When Zr6V5BiC2 (space group Cm, #8) (short dopant–dopant distance) is calculated with r2SCAN+rVV10+SOC (remark: doubtful: the cells may differ in a second way, such as a distortion that only some of them made, so their differences needn't come from the stated change), the density of electronic states g(E) within roughly 0.4 eV on either side of the Fermi level is 0.965 states/eV per atom.
We ran r2SCAN+rVV10 on a neutral Ti-on-Zn antisite in TiPd3Zn2 (space group P4/mmm) (24-atom cell) and found that its density of electronic states g(E) within roughly 0.4 eV on either side of the Fermi level is 0.511 states/eV per atom, its electron spin polarization in an energy window around EF is 17.63 %, its net spin magnetic moment per cell is 3.504 μB and its largest local spin magnetic moment μ_spin is 0.775 μB.
We ran HSE06 on a neutral carbon vacancy defect in CrFe2GaC (space group P4/mmm, #123) (cell size N_atoms = 30) and found that its density of electronic states g(E) within roughly 0.4 eV on either side of the Fermi level is 0.302 states/eV per atom, its electron spin polarization in an energy window around EF is -10.79 %, its net spin magnetic moment per cell is 47.02 μB and its largest local spin magnetic moment μ_spin is 2.999 μB.
When Pd substituting for Ti in TiS2 (space group I41/amd) (1 in 8) is calculated with LC-ωPBE, the computed largest eigenvalue gap in the neighborhood of the Fermi level is 4.990 eV and the computed occupied-unoccupied gap is 4.990 eV. In the lab, undoped TiS2 (1T, P-3m1) shows a band gap of 0.17 eV.
We ran r2SCAN on the (010) surface of Tl2Se3 (space group C2/c) (12.6 Å film) and found that its ionization potential is 4.68 eV.
We ran HISS on a (110) slab of Sc5Ag4Zn (space group P4/mmm, #123) (9.5 Å slab) and found that its computed energy gap is 0.00 eV.
When a (100) slab of PtZn3 (space group I4/mmm, #139) (7.5 Å slab) is calculated with PBEsol, the surface energy per unit area is 1.55 J/m².
We ran PBEsol on a (11-20) slab of MgSc4PdCu2 (space group R-3m, #166) (9.3 Å slab) and found that its density of electronic states g(E) within roughly 0.2 eV on either side of the Fermi level is 0.944 states/eV per atom.
We ran BLYP on Zn substituting for Si in NaAlSi (space group P4/nmm) (1 in 8) and found that its density of electronic states g(E) within roughly 0.4 eV on either side of the Fermi level is 0.232 states/eV per atom.
When a neutral cadmium vacancy defect (site 4 of 7) in Cd7HgS6Te2 (space group P3m1, #156) (relative to the pure elements, supercell of 48 atoms) is calculated with r2SCAN+D3(BJ)-ATM, the formation enthalpy is 1.98 eV.
When Ga substituting for In in a sheet of InS (1 in 18) is calculated with HSE06, the computed largest eigenvalue gap in the neighborhood of the Fermi level is 2.577 eV and the computed occupied-unoccupied gap is 2.577 eV.
We ran optB88-vdW on Te substituting for Ta in LaTaO4 (space group Cmc21) (1 in 4) and found that its net spin magnetic moment per cell is 0.995 μB and its largest local spin magnetic moment μ_spin is 0.208 μB.